Computed values

| formula | symmetry | system | method | remark | result |
|---|---|---|---|---|---|
| clean GaN(0001) with N adatoms, strained by −3.0% in its plane | - | reaction 2 N (adatoms) → N2(g) (desorption of a group V dimer) at two adatoms in neighbouring hollows (bare N and bare N), not counting the cost of moving one adatom there from the 2×2 pattern, 0.99 nm² cell | transition-state theory on r2SCAN+rVV10 | not checked against measurements; a spin crossing wasn't calculated; its electronic state is in doubt; the forward barrier counts from a state in which a bond has already changed | log₁₀ of the first-order rate constant for crossing the barrier from an intermediate, in s⁻¹, at 700 °C -1.3; log₁₀ of the first-order rate constant for crossing the barrier from an intermediate, in s⁻¹, at 900 °C 1.3; log₁₀ of the first-order rate constant for crossing the barrier from an intermediate, in s⁻¹, at 1100 °C 3.2 |
| bare, unpassivated (111) Cu2O | - | C atom (in C4H10Al; bonded to 3 H and C, and to Cu of the surface; one of 2 alike) of reacted AlEt3 (split into C4H10Al (on Cu and O) and C2H5O (with O from the slab, with no bond to the surface)), areal coverage of 0.81 per square nanometer | HSE06 ΔSCF on r2SCAN+rVV10 geometries | not checked against measurements; another termination may be more stable; the surface is metastable, as it has a lower form; other products may be lower | C 1s CLS (zero at C attached to 3 H and C in gas-phase AlEt3) 0.16 eV |
| β-Ga2O3 | C2/m | Be on Ga's site next to Sn on Ga's site, charge +1, spin 1/2, on the Ga site with 4 O at a mean 1.84 Å and the Ga site with 6 O at a mean 2.00 Å, about Cs symmetry, nucleus: Ga with 6 O at 1.92 to 2.10 Å, 2.1 Å from the atom with the most spin, mean of 2 alike | HSE | the isotropic part lacks core polarization | isotropic hyperfine parameter a(⁶⁹Ga) -48.1 MHz; anisotropic part (A∥ − a_iso)/2 of the ⁶⁹Ga hyperfine interaction -0.84 MHz |
| clean Si(001)-2×1 capped by two atomic layers of Ge | - | neutral S atom on Si's site, 2.36 nm² simulation cell | r2SCAN+rVV10 | this method missed its lab check; may include the trapping of the dopant's carrier | E(layer 3, between dimer rows) − E(layer 9) -0.57 eV; ΔE_seg (L9 → L3, sub-dimer-row site), <0 favourable -1.39 eV; E_seg, 9th → 4th layer, between dimer rows (negative if favorable) -0.21 eV |